Computed values

initially bare Al(110), after adsorbing 1.1 H per nm² (0.90 nm² cell) was studied in r2SCAN+rVV10 (remark: from a provisional projection), where its mean H-Al ICOHP (added H bonded to 1 Al) equals -5.38 eV and its mean H-Al bond order ICOBI (added H bonded to 1 Al) equals 0.84.